Simulation summary

compound; space group; system; theory; remark; highest Γ-point phonon frequency [cm^-1]
HfTiTe4; P2/m; -; rVV10; without LO-TO splitting; 224
Nb4Ni; C2/m; -; DFT-PBEsol; without LO-TO splitting; 230
Cd2Zn3SSe4; R3m; -1.5% biaxial strain in the (11-20) plane; Stillinger-Weber (force field); without LO-TO splitting; 430
Lu; P63/mmc; +3% (11-20) biaxial strain; HSE12; without LO-TO splitting; 110
CsRb3Te2; P-4m2; -; DFT-PBEsol; without LO-TO splitting; 85
chalcopyrite LiGaSe2; -; -; r2SCAN+D4; without LO-TO splitting; 351
Cr3Ge; Pm-3n; -4.5% biaxial strain in the (111) plane, other dimensions held; DFT-r2SCAN; without LO-TO splitting; 394
HfSi2C3; P3m1; -; DFT-PBEsol; without LO-TO splitting; 885
Hf2RuCu; Fm-3m; under uniaxial strain of -0.8% in the [110] direction; DFT-PBEsol; without LO-TO splitting; 165
CsKPdCl4; Pmmm; -; PET-MAD-S 1.6 (machine-learned potential); without LO-TO splitting; 310
GaAlAsBi; P3m1; -; DFT-PBEsol; without LO-TO splitting; 341
V3Zn6Al2Ga; C2/m; -1.5% (001) biaxial strain; PET-OMat-S (machine-learned potential); without LO-TO splitting; 349
Ta2O5; Pmmn; under uniaxial strain of +1.5% in the [010] direction; DFT-r2SCAN; without LO-TO splitting; 982
Pb2Zn3CdO6; C2; -; SevenNet-l3i5 (machine-learned potential); without LO-TO splitting; 552
Cd2Zn3Te5; I-4m2; -; DFT-PBEsol; without LO-TO splitting; 190
wurtzite MgSe; -; -1.2% (10-10) biaxial strain; DFT-PBEsol; without LO-TO splitting; 291
BaPt2Zn2; I4/mmm; at 3 GPa; DFT-HSE06; without LO-TO splitting; 176
BaScGeF; P4/nmm; -; DFT-r2SCAN; without LO-TO splitting; 253
MgHgZnS3; Imm2; -; DFT-PBEsol; without LO-TO splitting; 359
CaSnF6; P312; at p = 4 GPa; DFT-PBEsol; without LO-TO splitting; 595
pyrochlore Lu2V2O7; -; under uniaxial strain of +2.4% in the [110] direction; DFT-r2SCAN; without LO-TO splitting; 764
HgZn2CdSSe3; Cm; +1.5% (001) biaxial strain; PET-OMat-S (machine-learned potential); without LO-TO splitting; 248
Ba2TlTaO6; Fm-3m; -; DFT-r2SCAN; without LO-TO splitting; 807
SrCuAs; P63/mmc; -; DFT-r2SCAN; without LO-TO splitting; 199